Relaxed structures from a DFT study of Be on Al's site at the threading screw (c-type) dislocation in AlN (P63mc)

They can include metastable forms and reference structures, such as a clean host or a free molecule. Learned potentials proposed many of the starting structures, and made any amorphous part.

The defect in the dipole's cell (Al335BeN336, charge -1), relaxed in r2SCAN:
672
Lattice="17.0646 -18.8737 2.4891 20.2065 18.8737 -2.4891 0 0 9.9566" pbc="T T T"
N 17.367 11.687 -1.359
N 26.641 11.676 -1.407
N 15.821 14.366 -1.402
N 20.45 11.699 -1.219
N 23.547 11.694 -1.235
N 18.891 14.419 -1.145
N 21.995 14.408 -1.071
Al 14.234 9.891 -1.036
Al 26.672 9.871 -0.855
Al 15.786 12.578 -0.877
Al 15.803 7.224 -0.823
Al 17.346 9.899 -0.78
N 20.428 17.119 -0.843
Al 25.123 7.18 -0.712
Al 20.448 9.896 -0.655
Al 23.559 9.888 -0.68
Al 18.886 12.602 -0.654
Al 25.113 12.577 -0.674
Al 18.9 7.196 -0.638
Al 22.009 7.192 -0.597
Al 21.998 12.59 -0.587
Al 17.31 15.303 -0.591
Al 17.352 4.505 -0.54
Al 23.581 4.491 -0.463
Al 20.459 4.498 -0.435
Al 20.433 15.289 -0.43
Al 28.445 1.575 -0.151
Al 18.915 1.808 -0.203
Al 22.032 1.802 -0.176
Al 25.183 1.789 -0.234
N 31.168 1.869 -0.162
N 4.91 4.511 -0.117
Al 17.33 -0.881 0.118
Al 20.458 -0.883 0.116
Al 1.786 0.888 0.06
Al 4.886 0.885 0.076
Al 35.937 0.886 0.084
N 7.977 4.615 0.093
Al 14.133 -0.927 0.215
Al 23.585 -0.879 0.175
Al 7.931 0.929 0.246
Al 32.726 0.96 0.163
N 9.329 2.073 0.169
N 32.797 4.498 0.187
Al 26.731 -0.926 0.337
N 9.597 7.206 0.401
Al 15.778 -3.583 0.51
Al 6.448 3.598 0.474
N 11.155 9.888 0.539
N 11.069 -4.505 0.61
N 29.794 -4.533 0.642
Al 25.112 -3.578 0.563
N 11.156 4.501 0.59
Al 11.059 1.495 0.673
N 29.686 4.475 0.735
Al 12.672 -3.534 0.834
Al 7.977 6.351 0.805
N 12.709 7.2 0.759
Al 26.632 -6.304 0.895
Al 28.167 -3.664 0.943
N 31.402 -1.872 0.915
Al 29.699 -1.145 0.897
Al 31.294 3.472 0.888
Al 9.444 3.77 0.88
N 28.185 7.188 0.915
N 14.261 9.889 0.865
N 12.871 1.957 1.048
N 26.633 9.876 1.045
N 15.812 12.596 1.022
N 7.974 -4.491 1.06
N 14.281 4.55 1.105
N 15.817 7.206 1.078
N 17.361 9.9 1.121
Al 11.132 -6.293 1.189
N 9.554 -1.745 1.223
N 26.589 4.523 1.199
Al 11.117 6.303 1.167
N 25.072 7.201 1.184
N 20.447 9.9 1.246
N 23.537 9.901 1.221
N 18.902 12.614 1.247
N 25.089 12.596 1.229
Al 9.572 -9.004 1.335
Al 29.746 -6.302 1.25
N 4.894 -4.476 1.341
Al 29.777 6.26 1.302
N 18.9 7.184 1.263
N 21.991 7.189 1.304
Al 12.674 8.997 1.31
N 21.994 12.608 1.314
N 17.352 15.326 1.307
N 17.347 4.472 1.36
N 23.534 4.482 1.437
Al 14.231 11.686 1.443
Al 9.562 -3.627 1.517
Al 31.294 -3.608 1.5
N 6.42 -1.776 1.523
N 34.362 -1.72 1.528
N 20.442 4.475 1.466
Al 28.222 8.975 1.489
N 20.446 15.312 1.47
Al 8.014 -6.308 1.56
N 3.336 -1.766 1.649
N 15.773 1.746 1.596
N 27.96 1.868 1.639
Al 12.704 3.678 1.564
Al 14.237 6.343 1.578
Al 15.789 9.006 1.613
N 18.883 1.767 1.698
N 21.978 1.77 1.727
N 25.017 1.776 1.66
Al 28.15 3.685 1.731
Al 26.647 6.319 1.687
Al 25.099 8.991 1.741
Al 26.649 11.65 1.675
Al 17.336 11.694 1.72
Al 15.773 14.388 1.669
Al 17.336 6.297 1.822
Al 18.891 8.993 1.799
Al 21.996 8.995 1.846
Al 23.547 11.689 1.843
Al 6.461 -3.612 1.913
Al 15.775 3.606 1.928
Al 20.444 6.296 1.934
Al 23.55 6.3 1.899
Al 20.438 11.695 1.857
Al 18.873 14.398 1.93
N 17.317 -0.932 2.014
N 20.448 -0.925 2.018
N 1.787 0.931 1.96
N 4.892 0.932 1.982
N 35.931 0.945 1.979
Al 25.101 3.614 2.034
Al 21.989 14.387 2.006
Al 3.345 -3.597 2.059
N 14.107 -0.978 2.135
N 23.577 -0.925 2.081
Al 32.763 -0.87 2.134
N 7.936 0.939 2.11
N 32.708 1.041 2.082
Al 18.887 3.601 2.1
Al 21.995 3.602 2.133
Al 7.874 -0.888 2.221
N 26.72 -0.941 2.226
Al 10.671 -0.73 2.201
Al 14.14 0.944 2.2
Al 20.423 17.08 2.234
N 18.863 -14.372 2.315
N 18.884 -3.61 2.283
N 22.005 -3.607 2.308
Al 1.776 -0.904 2.344
Al 4.879 -0.91 2.322
Al 35.922 -0.897 2.312
Al 29.183 0.621 2.28
N 15.737 -14.369 2.398
N 15.761 -3.62 2.406
Al 17.322 0.909 2.358
Al 20.434 0.91 2.406
Al 23.516 0.917 2.429
Al 26.481 0.915 2.387
N 10.961 0.987 2.427
N 6.468 3.623 2.38
N 17.311 -11.686 2.508
N 20.425 -11.674 2.481
N 18.875 -8.986 2.525
N 17.322 -6.3 2.505
N 20.438 -6.29 2.456
N 25.123 -3.609 2.465
N 23.523 -11.64 2.604
N 15.763 -9.005 2.637
N 21.985 -8.97 2.56
N 23.556 -6.29 2.555
N 14.188 -11.684 2.688
N 25.104 -8.986 2.739
N 14.21 -6.342 2.702
N 12.643 -3.685 2.74
Al 15.754 -1.77 2.746
Al 18.888 -1.781 2.691
Al 22.012 -1.779 2.721
Al 3.34 1.784 2.655
Al 34.361 1.786 2.714
N 9.55 3.694 2.739
N 8.023 6.327 2.706
Al 17.305 -15.293 2.848
Al 20.413 -15.292 2.84
N 26.66 -6.314 2.795
N 28.207 -3.666 2.842
Al 25.143 -1.773 2.848
N 29.788 -1.106 2.816
Al 6.425 1.786 2.766
N 31.264 3.651 2.814
N 12.639 -8.996 2.894
Al 20.445 -4.472 2.936
Al 14.192 -15.292 2.999
Al 18.872 -12.595 3.024
N 11.068 -11.685 3.008
Al 17.338 -4.48 2.984
Al 23.553 -4.47 3.03
Al 9.487 1.847 3.043
Al 4.902 4.489 2.958
Al 15.765 -12.599 3.123
Al 21.969 -12.582 3.075
Al 17.332 -9.9 3.145
Al 20.43 -9.883 3.11
Al 18.888 -7.182 3.082
Al 21.987 -7.168 3.112
N 11.085 -6.304 3.091
N 29.781 -6.302 3.148
N 11.157 6.276 3.068
Al 23.519 -9.863 3.226
N 9.533 -8.992 3.233
Al 15.793 -7.21 3.203
Al 14.248 -4.542 3.189
Al 7.973 4.523 3.223
Al 32.869 4.51 3.236
N 29.735 6.308 3.203
N 12.708 8.97 3.212
Al 14.224 -9.902 3.327
Al 25.084 -7.186 3.287
Al 26.629 -4.509 3.297
Al 12.732 -1.96 3.324
Al 28.249 -1.871 3.316
N 14.268 11.663 3.342
Al 12.657 -12.607 3.373
N 9.424 -3.728 3.387
N 31.34 -3.568 3.398
Al 31.28 1.918 3.377
N 28.19 8.989 3.391
Al 26.634 -9.875 3.474
Al 12.679 -7.209 3.486
N 7.956 -6.332 3.461
N 12.673 3.522 3.463
N 14.251 6.271 3.473
Al 9.564 7.195 3.472
N 15.811 8.973 3.512
Al 11.119 -9.908 3.634
Al 28.191 -7.188 3.58
N 28.078 3.786 3.594
N 26.6 6.346 3.591
N 25.075 9.002 3.642
Al 11.124 9.889 3.619
N 17.368 11.675 3.619
N 26.632 11.671 3.577
N 15.843 14.351 3.564
Al 11.102 -4.516 3.675
Al 29.751 -4.508 3.712
Al 11.073 4.495 3.687
N 17.351 6.268 3.722
N 18.905 8.976 3.699
N 21.993 8.989 3.748
N 23.542 11.704 3.744
Al 9.566 -7.214 3.848
N 6.425 -3.578 3.823
N 10.966 -1.381 3.801
N 15.791 3.562 3.82
Al 29.755 4.53 3.808
N 20.445 6.275 3.835
N 23.532 6.285 3.802
Al 12.663 7.191 3.848
N 20.451 11.696 3.759
N 18.903 14.405 3.833
N 29.568 1.313 3.863
N 25.076 3.59 3.945
Al 14.228 9.883 3.944
N 22 14.411 3.908
N 3.335 -3.569 3.959
N 32.823 -0.814 4.031
N 18.891 3.573 3.999
N 21.986 3.576 4.034
Al 28.22 7.198 3.987
Al 31.169 -1.785 4.122
N 7.902 -0.871 4.069
N 14.135 0.866 4.116
Al 26.661 9.875 4.128
Al 15.79 12.568 4.098
N 20.449 17.115 4.137
Al 7.963 -4.597 4.175
Al 9.285 -2.057 4.208
N 1.785 -0.874 4.244
N 4.875 -0.876 4.222
N 35.948 -0.863 4.206
N 26.545 0.884 4.242
Al 14.202 4.489 4.159
Al 15.778 7.192 4.156
Al 17.339 9.886 4.199
N 17.318 0.876 4.252
N 20.435 0.882 4.306
N 23.526 0.887 4.331
Al 12.477 1.771 4.278
Al 27.972 2.066 4.334
Al 26.61 4.609 4.328
Al 18.886 7.192 4.34
Al 25.089 7.224 4.274
Al 20.442 9.895 4.324
Al 23.547 9.902 4.301
Al 18.888 12.592 4.325
Al 25.112 12.583 4.305
Al 4.892 -4.502 4.419
Al 17.319 4.495 4.435
Al 21.993 7.2 4.383
Al 21.996 12.594 4.393
Al 17.328 15.283 4.389
Al 20.438 4.5 4.543
Al 23.543 4.508 4.512
Al 20.439 15.287 4.549
N 15.818 -1.825 4.643
N 18.91 -1.808 4.591
N 22.03 -1.804 4.621
Al 34.341 -1.782 4.584
N 3.377 1.814 4.555
Al 15.717 1.802 4.616
N 34.453 1.853 4.602
N 17.306 -15.253 4.747
N 20.422 -15.258 4.741
Al 3.332 -1.804 4.732
Al 6.423 -1.809 4.657
N 25.183 -1.796 4.749
N 6.513 1.81 4.668
N 20.459 -4.491 4.838
Al 18.871 1.808 4.769
Al 21.984 1.813 4.816
Al 25.072 1.827 4.798
N 14.185 -15.235 4.892
N 18.877 -12.573 4.924
N 17.344 -4.506 4.884
N 23.585 -4.486 4.934
N 9.693 1.857 4.9
N 4.937 4.503 4.862
N 15.759 -12.57 5.022
N 21.987 -12.565 4.977
N 17.332 -9.893 5.046
N 20.441 -9.877 5.012
N 18.893 -7.19 4.983
N 22.007 -7.178 5.013
Al 1.811 0.89 5.038
Al 35.986 0.896 5.045
Al 17.293 -17.087 5.141
N 23.548 -9.868 5.126
N 15.793 -7.229 5.102
N 14.274 -4.615 5.086
Al 17.362 -0.883 5.086
Al 20.464 -0.882 5.094
Al 23.586 -0.877 5.147
Al 4.927 0.882 5.066
N 8.056 4.517 5.115
N 32.88 4.583 5.133
N 14.208 -9.884 5.228
N 25.119 -7.192 5.187
N 26.694 -4.509 5.191
N 12.919 -2.075 5.158
N 28.37 -1.803 5.21
Al 14.315 -0.931 5.24
Al 8.123 0.923 5.176
Al 32.973 0.935 5.2
N 31.495 2 5.233
N 12.641 -12.552 5.267
Al 26.738 -0.848 5.328
Al 18.865 -14.393 5.392
N 26.667 -9.889 5.373
N 12.652 -7.207 5.389
Al 18.903 -3.577 5.361
Al 22.012 -3.571 5.388
N 9.611 7.197 5.37
Al 15.757 -14.395 5.477
N 11.091 -9.889 5.535
N 28.229 -7.208 5.479
Al 20.445 -6.271 5.534
Al 15.802 -3.598 5.472
Al 6.474 3.582 5.468
N 11.156 9.887 5.518
Al 17.328 -11.698 5.585
Al 20.425 -11.684 5.559
Al 18.886 -8.984 5.602
Al 21.982 -8.968 5.64
Al 17.346 -6.288 5.579
Al 23.551 -6.266 5.634
N 11.091 -4.502 5.575
N 29.809 -4.537 5.603
Al 25.125 -3.559 5.552
N 11.179 4.499 5.581
Al 23.514 -11.665 5.691
Al 15.794 -9.01 5.716
Al 11.186 -1.503 5.655
Al 29.845 1.161 5.697
N 29.737 4.521 5.688
N 12.706 7.191 5.745
Al 14.223 -11.689 5.761
Al 25.087 -8.977 5.818
N 9.538 -7.201 5.75
Al 14.271 -6.352 5.794
Al 9.578 3.528 5.802
Al 8.018 6.297 5.777
N 14.259 9.887 5.843
Al 26.649 -6.279 5.875
Al 12.804 -3.773 5.87
Al 28.227 -3.571 5.893
Al 31.402 3.706 5.913
N 28.192 7.2 5.89
Al 12.678 -9.001 5.972
N 9.374 -1.96 6.021
N 31.394 -1.884 6.009
N 14.271 4.485 6.041
N 26.645 9.896 6.028
N 15.819 12.585 5.999
Al 11.123 -11.685 6.093
N 7.963 -4.551 6.08
N 15.811 7.19 6.051
N 17.361 9.891 6.098
Al 11.13 -6.305 6.155
Al 29.742 -6.297 6.231
N 12.689 1.738 6.21
N 28.17 1.854 6.199
N 26.646 4.51 6.227
Al 11.115 6.285 6.157
N 18.903 7.183 6.241
N 25.091 7.197 6.175
N 20.451 9.898 6.225
N 23.545 9.903 6.202
N 18.906 12.609 6.227
N 25.101 12.607 6.205
Al 9.574 -8.997 6.311
N 4.894 -4.468 6.32
N 17.35 4.476 6.338
Al 29.781 6.282 6.29
N 21.998 7.187 6.284
Al 12.675 8.992 6.29
N 22 12.608 6.294
N 17.355 15.319 6.294
Be 30.018 -1.22 6.445
N 20.453 4.474 6.445
N 23.556 4.474 6.415
Al 14.23 11.686 6.417
N 20.453 15.31 6.449
Al 9.541 -3.681 6.542
Al 31.313 -3.649 6.464
N 34.42 -1.763 6.481
N 15.825 1.774 6.521
Al 12.684 3.62 6.498
Al 14.232 6.302 6.532
Al 28.228 8.985 6.469
Al 8.009 -6.343 6.562
N 3.356 -1.762 6.635
N 6.471 -1.746 6.554
Al 15.786 8.996 6.586
N 18.908 1.771 6.671
N 22.019 1.771 6.715
N 25.154 1.766 6.695
Al 28.246 3.607 6.688
Al 26.675 6.314 6.692
Al 25.111 8.996 6.723
Al 17.34 11.686 6.698
Al 26.672 11.682 6.653
Al 15.784 14.365 6.658
Al 17.338 6.298 6.8
Al 18.893 8.991 6.777
Al 22.002 8.994 6.825
Al 20.443 11.695 6.836
Al 23.558 11.693 6.821
Al 6.467 -3.605 6.893
N 1.824 0.932 6.938
N 36.008 0.944 6.946
Al 15.783 3.611 6.906
Al 20.45 6.295 6.913
Al 23.561 6.296 6.88
Al 18.878 14.395 6.909
N 17.331 -17.051 7.037
Al 3.35 -3.594 7.042
N 17.358 -0.931 6.993
N 20.466 -0.923 6.996
N 23.585 -0.924 7.044
N 4.941 0.934 6.961
N 33.028 0.939 7.04
Al 25.133 3.612 7.029
Al 21.999 14.388 6.984
N 14.31 -0.944 7.106
Al 32.857 -0.899 7.082
N 8.148 0.977 7.096
Al 18.897 3.603 7.075
Al 22.013 3.603 7.118
Al 8.102 -0.945 7.164
N 26.713 -0.893 7.212
Al 11.584 0.712 7.189
Al 14.375 0.883 7.216
Al 20.434 17.08 7.21
N 18.88 -14.37 7.293
N 18.897 -3.61 7.263
N 22.013 -3.604 7.288
Al 1.795 -0.903 7.324
Al 4.918 -0.907 7.306
Al 35.945 -0.898 7.283
N 30.273 0.272 7.269
Al 17.366 0.911 7.333
N 15.762 -14.36 7.377
N 20.445 -6.292 7.435
N 15.782 -3.623 7.379
N 25.133 -3.59 7.449
N 11.281 -1.004 7.416
Al 20.466 0.912 7.384
Al 23.595 0.916 7.402
Al 26.812 0.994 7.371
N 6.492 3.62 7.364
N 17.323 -11.681 7.486
N 20.438 -11.678 7.46
N 18.883 -8.987 7.504
N 21.995 -8.978 7.54
N 17.332 -6.303 7.481
N 23.562 -6.287 7.534
N 23.549 -11.669 7.588
N 15.772 -8.996 7.617
Al 3.371 1.785 7.63
N 14.209 -11.658 7.663
N 25.111 -8.986 7.717
N 14.226 -6.328 7.696
N 12.699 -3.699 7.73
Al 18.912 -1.78 7.674
Al 22.026 -1.773 7.7
Al 6.5 1.77 7.702
Al 34.473 1.781 7.744
N 31.305 3.592 7.749
N 9.608 3.679 7.708
N 8.037 6.338 7.669
Al 17.324 -15.29 7.828
Al 20.431 -15.292 7.818
N 26.67 -6.3 7.77
N 28.242 -3.617 7.772
Al 15.824 -1.787 7.767
Al 25.146 -1.742 7.818
N 12.645 -8.985 7.873
Al 20.454 -4.474 7.915
Al 31.41 1.681 7.945
Al 4.915 4.482 7.94
Al 14.223 -15.28 7.976
Al 18.881 -12.594 8.003
N 11.085 -11.667 7.996
Al 17.351 -4.486 7.959
Al 23.564 -4.464 8.008
Al 12.759 -1.854 8.038
Al 15.777 -12.59 8.098
Al 21.982 -12.59 8.057
Al 17.339 -9.897 8.125
Al 20.437 -9.885 8.089
Al 18.894 -7.184 8.061
Al 21.995 -7.172 8.09
N 11.089 -6.28 8.056
N 29.776 -6.292 8.131
N 29.853 -0.923 8.096
N 11.162 6.299 8.059
Al 23.533 -9.878 8.203
N 9.538 -8.974 8.213
Al 15.803 -7.205 8.19
Al 14.276 -4.526 8.216
Al 28.189 -1.783 8.165
Al 8.002 4.538 8.153
Al 32.868 4.456 8.245
N 29.736 6.229 8.192
N 12.713 8.984 8.189
Al 14.233 -9.886 8.309
Al 25.093 -7.181 8.261
Al 26.659 -4.482 8.251
Al 9.52 1.956 8.293
N 14.271 11.669 8.315
Al 12.691 -12.563 8.363
N 31.352 -3.623 8.361
N 9.572 -3.529 8.441
N 12.826 3.723 8.367
N 14.292 6.327 8.433
N 28.196 8.963 8.37
Al 26.638 -9.884 8.451
Al 12.683 -7.197 8.461
N 7.995 -6.275 8.458
Al 9.567 7.2 8.455
N 15.823 8.993 8.486
Al 11.124 -9.893 8.617
Al 28.191 -7.186 8.559
N 28.213 3.424 8.598
Al 11.146 4.512 8.647
N 26.65 6.253 8.583
N 25.094 8.976 8.62
Al 11.124 9.889 8.597
Al 11.172 -4.5 8.672
Al 29.737 -4.491 8.696
N 17.365 6.278 8.703
N 18.91 8.981 8.678
N 22 8.984 8.726
Al 9.582 -7.195 8.84
N 6.454 -3.563 8.785
N 11.286 1.373 8.781
N 15.824 3.576 8.816
Al 29.802 4.403 8.787
N 20.457 6.274 8.813
N 23.549 6.269 8.777
Al 12.681 7.208 8.814
N 3.35 -3.569 8.941
N 25.109 3.554 8.92
Al 31.376 -1.862 9.027
N 32.89 -0.839 8.96
N 18.914 3.573 8.975
N 22.011 3.572 9.016
Al 28.238 7.162 8.974
Al 8.04 -4.492 9.134
N 8.107 -0.866 9.08
N 14.352 0.868 9.062
Al 9.757 -1.776 9.246
N 1.8 -0.875 9.223
N 4.924 -0.875 9.199
N 35.959 -0.866 9.186
N 17.378 0.877 9.233
Al 12.964 2.053 9.193
Al 14.283 4.595 9.157
N 26.781 0.84 9.292
N 20.47 0.88 9.282
N 23.59 0.871 9.293
Al 26.721 4.447 9.269
Al 4.919 -4.49 9.394
N 3.345 1.814 9.53
Al 6.521 -1.802 9.575
N 18.891 -1.806 9.576
N 22.026 -1.802 9.603
Al 34.36 -1.773 9.574
N 6.433 1.826 9.598
N 34.366 1.818 9.648
N 17.324 -15.252 9.729
N 20.438 -15.256 9.718
Al 3.361 -1.801 9.703
N 15.746 -1.81 9.669
N 25.159 -1.808 9.726
Al 15.824 1.809 9.657
N 20.449 -4.49 9.817
N 14.213 -15.249 9.877
N 18.879 -12.569 9.903
N 17.32 -4.498 9.863
N 23.571 -4.494 9.909
N 12.565 -1.86 9.895
N 15.763 -12.566 9.998
N 21.992 -12.57 9.957
N 17.325 -9.884 10.025
N 20.438 -9.877 9.99
N 18.883 -7.186 9.963
N 22 -7.179 9.99
N 28.226 -2.006 10.047
Al 17.332 -17.087 10.123
N 23.545 -9.87 10.101
N 15.768 -7.202 10.088
N 14.197 -4.52 10.108
N 14.202 -9.888 10.209
N 25.108 -7.204 10.161
N 26.667 -4.551 10.154
N 12.647 -12.587 10.263
Al 18.89 -3.576 10.339
Al 18.876 -14.391 10.37
N 26.666 -9.887 10.352
N 12.636 -7.204 10.36
Al 22.004 -3.572 10.364
Al 15.77 -14.389 10.453
Al 20.428 -11.684 10.537
N 11.086 -9.907 10.516
N 28.226 -7.209 10.459
Al 20.439 -6.271 10.512
Al 17.327 -11.692 10.564
Al 18.882 -8.981 10.581
Al 21.98 -8.969 10.616
Al 17.334 -6.281 10.561
Al 23.544 -6.271 10.61
Al 14.221 -11.697 10.746
Al 23.52 -11.666 10.66
Al 15.781 -8.996 10.696
N 9.54 -7.201 10.737
Al 25.081 -8.983 10.794
Al 14.229 -6.302 10.767
Al 12.671 -9.001 10.95
Al 11.116 -11.716 11.068
N 17.294 -17.059 12.026
